According to HSE, a (010) slab of Nb2CuSi2 (niobium copper silicide) (Immm) (12.9 Å thick film) has a DOS within ~0.2 eV of EF of 0.428 states/eV per atom.

According to r²SCAN, a (100) slab of Al2As2GaP (Immm) (3.6 Å thick film) has a conduction band minimum below the vacuum level of 4.60 eV.

According to GGA-PBEsol, a (11-20) slab of MgZn3Te4 (magnesium zinc telluride) (P3m1) (10.8 Å thick film) has a conduction band minimum below the vacuum level of 3.38 eV.

At the HSE06+D3(BJ) level, Cl substituting for S (site 2 of 5) in Nb2W2S5Te3 (Cm) (1 in 10) (remark: doubtful: the cells may differ in a second way, such as a distortion that only some of them made, so their differences needn't come from the stated change) shows a DOS within ~0.4 eV of EF of 0.226 states/eV per atom.

According to r²SCAN, Ge_Ga in SC16 AsGa (6.25% Ge doping) (remark: doubtful: the k-mesh, or the interpolation on it, may be too coarse) has a net spin magnetisation per cell of 0.926 Bohr magnetons and a highest spin moment of any atom of 0.101 Bohr magnetons.

At the HSE level, neutral V_Se (3-fold site) in Cs2SrSn2Se4 (cesium strontium tin selenide) (C2/m) (simulation box of 27 atoms) shows an average outward relaxation of the first-neighbor shell around the defect of -0.059 Å and a maximum host-atom displacement of 0.156 Å.

According to GGA-PBEsol, a (100) slab of BeCu2Br4 (beryllium copper bromide) (I-42m) (5.6 Å thick film) has a conduction band minimum below the vacuum level of 3.13 eV.

According to GGA-PBEsol, intermetallic Cu2Au3Sn (P1) (remark: doubtful: the cell and its end members may not have kept one structure) has an Au5Sn–Cu5Sn mixing energy (R32 endmembers as reference) of -4.702 meV atom⁻¹.

According to r2SCAN+SOC, the (11-20) surface of Ti4InGeC2 (P-6m2) (6.2 Å film) (remark: doubtful: it includes the strain energy of another functional's geometry) has an E_surf of 2.35 J/m².

At the r2SCAN+D3(BJ) level, a sheet of Sb2S3 (P21/c) (2 layers) shows a cleaving energy of 0.39 J/m².

According to HSE12s, In_Ag (10-fold site) in intermetallic Ba5Ag3 (Fmmm) (1-in-12 replacement) has a DOS within ~0.4 eV of EF of 0.889 states/eV per atom.

According to HSE03, a (11-20) slab of intermetallic Pt3CuAl6 (P3m1) (6.3 Å thick film) has a calculated band-gap energy of 0.00 eV.